[r²SCAN+rVV10] α-cristobalite SiO2(101) with 4.9 single silanols per nm², band of the Si-O stretch of OH bonded to Si (mixed with the motion of the slab's own bonds; one mode per cell) at the reacting site after the step O-H* + GaMe3 → O-GaMe2* + CH4, 1.6 nm² cell (remark: the product may have lower forms): average length of the bonds undergoing the stretching vibration = 1.628 Å, k∥ (Cartesian, interatomic, along the bond) = 26.3 eV/Å², relative contribution of the named vibration to the band = 74 %